First-principles data

* VCo3N (space group Pm-3m): LAK density of electronic states g(E) within roughly 0.2 eV on either side of the Fermi level 0.492 states/eV per atom, spin polarisation near the Fermi level 41.40 %, largest local spin magnetic moment μ_spin 1.710 Bohr magnetons